Formula	Space group	System	Theory	Remark	Result
Ge2Si	Imm2, no. 44	-	PET-OMAD-S (machine-learned potential)	-	average volume per atom 21.7 A^3/atom
BaNbO8P2	C2/m, no. 12	+1.5% strain applied along the [100] axis	MACE-MPA-0 (machine-learned potential)	-	energy difference ΔE with respect to the unstrained lattice 0.590 meV atom⁻¹; σ (uniaxial, tension positive) 0.808 GPa
Ag3In	P-6m2	-	DFT (r2SCAN)	-	calculated bandgap 0.00 eV
GaHg2Y3	P4/mmm, no. 123	using the Y3Au2Ga cell parameters	HSE12s	without LO-TO splitting	highest Γ-point phonon frequency 174 cm-1
In2Ni3W	P4/mmm, no. 123	-	DFT (r2SCAN)	-	wavenumber of the lowest-lying optical phonon at the Brillouin zone centre (negative if imaginary) 80.88 cm-1
Co4Si	I4/m	-	MACE-MPA-0 (machine-learned potential)	-	wavenumber of the lowest-lying optical phonon at the Brillouin zone centre (negative if imaginary) 169.1 cm-1
CaAuCd3	I4mm	-	DFT (r2SCAN)	-	average volume per atom 23.9 A^3/atom
HfPt2Si2	I4/mmm, no. 139	-	HISS+SOC	-	mean density of states in a window of roughly ±0.2 eV centred on E_F 0.387 states/eV per atom
CV2	P-3m1, no. 164	-1.2% strain applied along the [11-20] axis	DFT (LDA)	without LO-TO splitting	highest Γ-point phonon frequency 726 cm-1
Co2Ge2Pb	P-3m1, no. 164	-	DFT (LDA)	-	elastic constant C33 344.1 GPa; elastic constant C44 44.95 GPa; Poisson's ratio (Hill) 0.406; polycrystalline longitudinal sound velocity 4.026 km s⁻¹; S-wave velocity of the polycrystalline material 1.602 km s⁻¹; elastic Debye temperature θ_D 217.6 K
Rb2CdF4	I4/mmm	+0.8% biaxial strain in the (001) plane	HSEsol	-	calculated bandgap 5.81 eV
AsBi2PSc4	P2/m, no. 10	-	hybrid DFT (HSE06)	-	wavenumber of the lowest-lying optical phonon at the Brillouin zone centre (negative if imaginary) 70.51 cm-1
AuPd	P-6m2, no. 187	-	hybrid DFT (HSE06)	-	mean density of states in a window of roughly ±0.2 eV centred on E_F 0.351 states/eV per atom; average Fermi velocity 9.830 10⁵ m/s
Hf2S5Sn2Te3	P1, no. 1	-	PET-OMat-S (machine-learned potential)	doubtful: it includes the strain energy of another functional's geometry	enthalpy of mixing ΔH_mix from the C2/m end members HfSnS4 and HfSnTe4 3.800 meV atom⁻¹
In3NaP2Te2	P-4m2, no. 115	-	HISS	-	wavenumber of the lowest-lying optical phonon at the Brillouin zone centre (negative if imaginary) 29.47 cm-1
C4Si3V	Cm, no. 8	-	DFT (PBEsol)	-	formation energy from the elements -0.02 eV/atom
InGa3AlN5	R3m	-	DFT (LDA)	-	calculated direct band gap 0.854 eV
AsAuS2	Pm, no. 6	-	r2SCAN+D3(BJ)	-	m_e* 0.30 m0
TaW3	Pmm2, no. 25	-	DFT (PBEsol)	-	wavenumber of the lowest-lying optical phonon at the Brillouin zone centre (negative if imaginary) 99.06 cm-1; electron-phonon coupling constant λ 0.580; electron MFP at 300 K 3.948 nm
AlO4Sb	I-4, no. 82	-	MACE-MPA-0 (machine-learned potential)	-	G_VRH 12.02 GPa; VRH-averaged elastic modulus E 29.34 GPa; elastic constant C11 43.02 GPa; elastic constant C12 -7.11 GPa; elastic constant C13 14.16 GPa; elastic constant C33 30.69 GPa
In3LaPt	I4mm, no. 107	-	r2SCAN+D3(BJ)-ATM+SOC	-	formation energy from the elements -0.74 eV/atom
CdHgSe4Zn2	Cm, no. 8	-	Stillinger-Weber (force field)	-	wavenumber of the lowest-lying optical phonon at the Brillouin zone centre (negative if imaginary) 60.14 cm-1
Cs3Au2Br	Immm	at 3 GPa	vdW-DF3-opt2	-	wavenumber of the lowest-lying optical phonon at the Brillouin zone centre (negative if imaginary) 12.76 cm-1
stannite CuInS4Zn2	-	+2.4% strain applied along the [110] axis	r2SCANh	-	calculated bandgap 1.86 eV